Computed values

We ran r²SCAN+rVV10 on PtY3Te (P2_1/m, #11) and found that its width of hyperbolic range is 0.00 eV and its mean interband ε2 from 800 to 2500 nm is 28. When InMn4CuSe8 (F-43m, #216) is calculated with r²SCAN, the elastic constant (C11) is 79.6 GPa, the elastic constant (C12) is 60.7 GPa and the elastic constant (C44) is 31.9 GPa.